Calculated properties

Crystal & Space group & Case & Theory & Remark & Result \\
\hline
Mo2SSe3 & Pmc21 & sheet, 2 layers & rVV10 & - & calculated minimum direct band gap 1.141 eV \\
rock-salt GaN & - & vanadium at the gallium position, substitution level 1/16 & PBEsol & - & substitution energy -0.82 eV \\
Ta4Mo2ZnGa3 intermetallic & Amm2, No. 38 & - & PBEsol & doubtful: the cell and its end members may not have kept one structure & excess enthalpy over a mechanical mixture of P4/mbm Ta2MoGa2 and P4/mbm Ta2MoZn2 -24.48 meV atom⁻¹ \\
scandium nitride Sc5N4 & R-3m, No. 166 & neutral scandium vacancy (V_Sc) (site 1 of 3), in the nitrogen-rich limit, using a cell of 36 atoms & HSE06 & doubtful: it includes the strain energy of another functional's geometry & E_form 2.18 eV \\
Fe4Pt3Ni intermetallic & P4/mmm, No. 123 & (110) surface plane, 7.5 Å thick film & HSE06 & doubtful: the cells may be in different spin or electronic states, so their differences needn't come from the stated change & electronic density of states near the Fermi level (within about 0.2 eV) 0.278 states/eV per atom; near-EF spin polarization -31.66 %; largest local magnetic moment (spin contribution) 3.520 Bohr magnetons \\
Ta2MoPd intermetallic & P4/mmm, No. 123 & (110) surface plane, 4.6 Å thick film & r²SCAN & - & surface formation energy 2.27 J m⁻² \\
InSbS & Pm, No. 6 & - & rev-vdW-DF2 & - & me* 0.35 m_e \\
YNi2Zn3 intermetallic & P6/mmm, No. 191 & hafnium at the yttrium position (Hf_Y), substitution level 1/6 & LDA & doubtful: it includes the strain energy of another functional's geometry & substitution energy 0.62 eV \\
CoAuSn4 intermetallic & P4/mmm, No. 123 & (101) surface plane, 3.7 Å thick film & r²SCAN+rVV10 & - & work function Φ 4.39 eV \\
FeGeOSe & Pca21, No. 29 & - & HSE06 & not the ground state & reciprocal of the direction-averaged inverse hole effective mass 0.583 m_e; largest local magnetic moment (spin contribution) 3.428 Bohr magnetons \\
Ge2OF4 & Cc & neutral F vacancy (site 1 of 4), 28-atom cell & r²SCAN & doubtful: the result may have an error that comes from the set-up or the analysis & largest local magnetic moment (spin contribution) 0.145 Bohr magnetons \\
Zr3SiO8 & I-42m, No. 121 & neutral zirconium vacancy (V_Zr) (8-fold site), 24-atom host supercell & r²SCAN & - & mean radial displacement of the defect's first coordination shell (positive outward) 0.139 Å; largest host-atom relaxation distance 0.281 Å \\
ZrMo3S7Cl & P1, No. 1 & far configuration & r²SCAN-L & doubtful: it includes the strain energy of another functional's geometry & E_int of the pair (< 0 for attraction) 1.619 eV \\
La4SnSe3 & I4/mmm & (100) surface, 9.2 Å film & HSE06 & - & calculated bandgap 0.00 eV \\
nickel germanide Ni2Ge & P63/mmc, No. 194 & manganese at the germanium position (Mn_Ge), 16.7% Mn doping & PBEsol & - & electronic density of states near the Fermi level (within about 0.4 eV) 0.611 states/eV per atom; near-EF spin polarization 3.32 %; net spin magnetic moment per cell 4.445 Bohr magnetons; largest local magnetic moment (spin contribution) 3.371 Bohr magnetons \\
CaMg2S3 & P-3m1 & neutral Cu interstitial, 24-atom cell & HSE06 & - & calculated ε(lowest unoccupied) − ε(highest occupied) 0.000 eV \\